Calculated properties

The (001) surface of beta′-MoO3 (space group P21/c) was studied in r2SCAN+U, where its γ_surf equals 0.3 J m-2.
The (100) face of PdK₂Cs₂Te₂Cl₂ (space group Pbam, #55) was studied in r2SCAN+rVV10, where its γ_surf equals 0.4 J m-2.
The (100) face of GaScLa₂O₆ (space group P2₁/c, #14) was studied in r²SCAN, where its γ_surf equals 1.3 J m-2.
Within r2SCAN+rVV10, the (010) face of Ba₂P₂S₆ (barium hexathiohypodiphosphate) (space group P2₁/c, #14) is found to have a γ_surf of 0.5 J m-2.
The (101̄3) face of Zr₂Sc₇N₆ (space group P3̄1m, #162) was studied in r2SCAN+rVV10, where its γ_surf equals 2.5 J m-2.
Within r²SCAN, the (401) surface of Li2CuSnBS5 (space group C2221) is found to have a γ_surf of 0.3 J m-2.
The (101) face of K₃NbO₅ (space group Pnma, #62) was studied in r²SCAN, where its γ_surf equals 0.4 J m-2.
Within r²SCAN, the (202̄1) face of Ga₂Li₃N₃ (space group P6₃mc, #186) (remark: may be polar) is found to have a γ_surf of 1.2 J m-2.
The (100) face of MgSc₈S₁₄H₆Se₂ (space group C2, #5) was studied in r²SCAN, where its γ_surf equals 0.4 J m-2.
The (31̄2̄1) face of NiCo₃Si₄ (space group R3, #146) (non-spin-polarized) was studied in r²SCAN, where its γ_surf equals 1.9 J m-2.
The (100) face of Ni₈Y₃ (space group Im3̄m, #229) was studied in r²SCAN, where its γ_surf equals 1.6 J m-2.
Within r²SCAN, the (221) face of AlTaOs₂ (space group Fm3̄m, #225) is found to have a γ_surf of 3.5 J m-2.
The (100) face of Al₂HgCu₂Te₅ (space group C222, #21) was studied in r2SCAN+rVV10, where its γ_surf equals 0.3 J m-2.
Within r²SCAN, the (001) face of MoTa₂K₂TeO₁₂ (space group C2, #5) (remark: may be polar) is found to have a γ_surf of 1.0 J m-2.
The (112̄1) face of Sn₃Zn₂CdN₆ (space group P31m, #157) was studied in r2SCAN+rVV10 (remark: may be polar), where its γ_surf equals 1.5 J m-2.
The (11-22) surface of BaTiO3 (space group P63/mmc) was studied in r²SCAN, where its γ_surf equals 1.0 J m-2.